First-principles data

Q: What does r2SCAN molecular dynamics give for the recoil ejection of F from the surface of initially clean m-HfO2(-111) carrying 1.5 added HF per nm² (F coordinated to 1 Hf of the surface and sitting 0.07 Å below the top atom, one run after a 8.014 eV kick straight out along the normal, lateral cell area 1.31 nm², 0 K)?
A: The kinetic energy of F along the surface normal at t = 6.14 fs is 6.84 eV, the kinetic energy of F along the surface normal at t = 12.94 fs is 5.40 eV, the kinetic energy of F along the surface normal at t = 19.26 fs is 4.48 eV, the kinetic energy of F along the surface normal at t = 27.61 fs is 3.70 eV, the kinetic energy of F along the surface normal at t = 36.56 fs is 3.16 eV and the kinetic energy of F along the surface normal at t = 45.56 fs is 2.82 eV.